Q: What does HSE06 hybrid DFT give for Fe on the Zn site in zincite (zinc oxide) (charge +1, spin 5/2, about C3v symmetry, nucleus: Zn with 4 O at 1.95 to 2.03 Å, 3.26 Å from the atom with the most spin, mean of 9 alike)?
A: The quadrupole coupling eQVzz/h of ⁶⁷Zn is 11.1 MHz, the field-gradient asymmetry η is 0.23, the net spin on the atom (in its Voronoi cell) is 0.005 electrons, the net s spin on the atom (in its PAW sphere) is 0.001 electrons, the net p spin on the atom (in its PAW sphere) is 0.001 electrons and the net d spin on the atom (in its PAW sphere) is 0.003 electrons.

Task: estimate the PBEsol on HSE06 geometries result for a F interstitial paired with Si on the Ga site in monoclinic InGaZnO4 (IGZO) [P2/m] (Ga and Zn ordered in rows, charge +1, spin 1/2, about C1 symmetry, nucleus: Zn with 5 O at 1.95 to 2.17 Å, 2.0 Å from the atom with the most spin) (remark: a lower, rearranged state exists).
Answer: quadrupole coupling eQVzz/h of ⁶⁷Zn -22.5 MHz and net spin on the atom (in its Voronoi cell) 0.007 electrons